First-principles data

GeS2 (amorphous), reaction S-S + H2O → S-OH + H-S of one molecule with one S-S bond, one bond chosen as typical (2.05 Å), attacked S coordinated by 1 S and 1 Ge, leaving S by 1 S and 1 Ge, angle to the bond 101°
functional: transition-state theory on r²SCAN+rVV10
remark: not checked against measurements; a learned potential made the glass; the highest of 2 saddles; no tunnelling or back reaction
log10(A/s⁻¹) at 25 °C (ZPE term included in A): 14.1
decadic logarithm of the rate coefficient in s⁻¹ for a molecule in the site neighbouring the bond at 400 °C: -8.4
log10 of the reaction rate per bond in s⁻¹ at 400 °C, in equilibrium with the gas at 1 bar: -12.4
log10(A/s⁻¹) at 400 °C (ZPE term included in A): 12.9
decadic logarithm of the rate coefficient in s⁻¹ for a molecule in the site neighbouring the bond at 900 °C: 0.3
log10 of the reaction rate per bond in s⁻¹ at 900 °C, in equilibrium with the gas at 1 bar: -4.4